Computed values

crystal & method & remark & electronic dielectric constant & static dielectric constant \\
\hline
amorphous silicon zirconium oxynitride (Si0.83Zr0.17O1.556N0.296) & r2SCAN+rVV10 & a learned potential made the glass & 2.76 & 6.25 \\
amorphous Sn53Zn22Si15In10 oxide & r2SCAN+rVV10 & a learned potential made the glass & 3.90 & 13.3 \\
a-Ti0.85Pb0.15Ox & r2SCAN+rVV10 & a learned potential made the glass & 5.47 & 33.2 \\
amorphous Ge2Sb2Se4Te & r2SCAN+rVV10 & a learned potential made the glass & 11.1 & 21.3 \\
a-Hf0.61Ba0.39O1.61 & r2SCAN+rVV10 & a learned potential made the glass & 3.75 & 16.9 \\
amorphous Hf37La31Al25Zr7 oxynitride with 22% N & r2SCAN+rVV10 & a learned potential made the glass & 4.55 & 20.8 \\
a-Bi0.55Zr0.23Ta0.22O1.84 & r2SCAN+rVV10 & a learned potential made the glass & 4.89 & 27.9 \\
a-Al0.71Nb0.29O1.79 & r2SCAN+rVV10 & a learned potential made the glass & 3.55 & 12.9 \\
amorphous Ge35As33Se32 & r2SCAN+rVV10 & a learned potential made the glass & 12.2 & 20.0 \\
a-Ge0.42Se0.3As0.28 & r2SCAN+rVV10 & a learned potential made the glass & 14.9 & 21.8 \\
a-SnSiOx (Sn:Si = 79:21) & r2SCAN+rVV10 & a learned potential made the glass & 3.86 & 12.9 \\
amorphous silicon boron lithium oxide (B/(Si+B+Li) = 0.25, Li/(Si+B+Li) = 0.09) & r2SCAN+rVV10 & a learned potential made the glass; the cells have voids & 2.18 & 4.21 \\